{"formula": "TlNb(AsO4)2", "sg": "P-3m1", "xc": "r2SCAN", "electron band mass [m₀]": 1.10}